[PBEsol] PdAlTe4 in #12: lowest q = 0 optical phonon frequency ν_opt (minus sign if imaginary) = 59.79 cm⁻¹
[r2SCAN+rVV10] TaNi6Tl in P4/mmm: formation enthalpy = -0.1 eV/atom
[SevenNet-0 (machine-learned potential)] WCo2Ni in #139 (remark: without LO-TO splitting): highest Γ-point phonon frequency = 231 cm⁻¹
[MACE-MPA-0 (machine-learned potential)] Hf3TiC2N2 in #99: cell volume per atom = 12 Å^3/atom
[r2SCANh] AcScTeO6 in P312, -1% uniaxial strain along [0001]: computed VBM–CBM gap = 4.6 eV
[WC] LiSrCuF6 in #149, uniaxial [1-100] strain of +0.75%: maximum site-projected spin moment = 1.114 μB
[PBEsol] MgCdSTe in #160, (0001) plane strained biaxially by +2%: E_strained − E_unstrained = 5.542 meV per atom, mean in-plane normal stress in the tension-positive convention = 1.574 GPa
[HSE06] HfTa3CN3 in #221: D(E) averaged from about 0.2 eV below to about 0.2 eV above EF = 0.318 states/eV per atom
[WC] Nb5W3 in #155: computed VBM–CBM gap = 0.0 eV
[HSE06] HfSnTe4 in #82: computed VBM–CBM gap = 0.8 eV
[HSE06] AlB2N3 in P63mc, -1% biaxial strain in the (0001) plane: computed VBM–CBM gap = 5.1 eV
[HSE06+D3(BJ)] H4SnAs2F2 in #12: computed VBM–CBM gap = 1.2 eV